First-principles data

Formula; Case; Functional; Remark; Result
5-layer stack of BN in Ab Bc Ca Bc Ca stacking; sites lettered from the bottom, anions in capitals; rev-vdW-DF2; "not checked against measurements; this method probably binds layers somewhat too strongly"; interlayer binding energy per van der Waals gap 21.32 meV/Å^2
bilayer of GaSe-type GaInSe2 (Se-Ga-In-Se from the bottom) on SnSe2 sliding from AbC AccA to AbC BaaB stacking; sites lettered from the bottom, anions in capitals, strained to a common lattice; DFT-LDA; "not checked against measurements; the LDA lacks long-range dispersion"; interlayer binding energy (in AbC AccA stacking) 10.86 meV/Å²
van der Waals heterostructure of monolayer WS₂ on polar monolayer Ga₂S₃ (α-In₂Se₃ structure); 2×2 on √3×√3 cells, rotated by 30°, the polar layer strained to fit, the polar layer's dipole away from WS2, which lies on its sixfold side; rev-vdW-DF2; "not checked against measurements; this method probably binds layers somewhat too strongly"; energy per unit area required to separate the layers 16.03 meV/Å^2
parallel WSi₂N₄ bilayer with the top layer sliding from AbBcBbA BcCaCcB to AbBcBbA CaAbAaC stacking; at +2% biaxial strain, sites lettered from the bottom, anions in capitals; optB86b-vdW; "not checked against measurements; this method probably binds layers somewhat too strongly"; "energy per unit area required to separate the layers 27.31 meV/Å^2; sliding activation barrier E_a 14.01 meV per unit cell; area-normalized sliding barrier 1.839 meV/Å^2"
bilayer of WSiGeN4 (N-Ge-N-W-N-Si-N from the bottom) on WSiGeN4 (N-Si-N-W-N-Ge-N from the bottom) sliding from AbBcBbA BaAcAaB to AbBcBbA CbBaBbC stacking; sites lettered from the bottom, anions in capitals; optB86b-vdW; "not checked against measurements; this method probably binds layers somewhat too strongly"; "interlayer binding energy (in AbBcBbA BaAcAaB stacking) 28.05 meV/Å²; sliding barrier (out of AbBcBbA BaAcAaB stacking) 33.53 meV per unit cell; sliding barrier per area (out of AbBcBbA BaAcAaB stacking) 4.426 meV/Å²; sliding barrier (out of AbBcBbA CbBaBbC stacking) 1.83 meV per unit cell"
a bilayer of GaSe-type GaInS2 (S-Ga-In-S from the bottom) on ZrS2 sliding from AbC AccA to AbC BaaB stacking; sites lettered from the bottom, anions in capitals, strained to a common lattice; DFT-LDA; "not checked against measurements; the LDA lacks long-range dispersion"; interlayer binding energy (in AbC AccA stacking) 10.62 meV/Å²
5-layer stack of InSe in AbbA CaaC AbbA BccB CaaC stacking; sites lettered from the bottom, anions in capitals; rev-vdW-DF2; "not checked against measurements; sensitive to the choice of valence shells"; interlayer binding energy per van der Waals gap 15.86 meV/Å^2
single PtSe₂ sheet placed on a single polar sheet of CuGaP₂Se₆; √3×√3 on 1×1 cells, rotated by 30°, the polar layer strained to fit, the polar layer's dipole towards PtSe2, which lies on its side with the Cu; rev-vdW-DF2; "not checked against measurements; sensitive to the choice of valence shells"; "energy per unit area required to separate the layers 20.67 meV/Å^2; interlayer distance between facing atomic planes 2.690 Å"
few-layer WSe₂ (N = 4, stacking order AbA BcB CbC BaB); sites lettered from the bottom, anions in capitals; rev-vdW-DF2; "not checked against measurements; sensitive to the choice of valence shells"; interlayer binding energy per van der Waals gap 22.65 meV/Å^2
monolayer boron phosphide on a polar monolayer of α-In2Se3-type Ga2Se3; 2×2 on √3×√3 cells, rotated by 30°, the polar layer strained to fit, the polar layer's dipole towards boron phosphide, which lies on its fourfold side; optB86b-vdW; "not checked against measurements; sensitive to the choice of valence shells"; "energy per unit area required to separate the layers 18.30 meV/Å^2; interlayer distance between facing atomic planes 3.620 Å"
5-layer MoS₂ film with layer sequence AbA CaC AbA BcB CaC; sites lettered from the bottom, anions in capitals; rev-vdW-DF2; "not checked against measurements; this method probably binds layers somewhat too strongly"; interlayer binding energy per van der Waals gap 22.66 meV/Å^2
AbbA BccB-to-AbbA CaaC sliding transition of a parallel GaSe-type AlS bilayer; sites lettered from the bottom, anions in capitals; rev-vdW-DF2; "not checked against measurements; this method probably binds layers somewhat too strongly"; "energy per unit area required to separate the layers 16.71 meV/Å^2; sliding activation barrier E_a 12.40 meV per unit cell; area-normalized sliding barrier 1.126 meV/Å^2"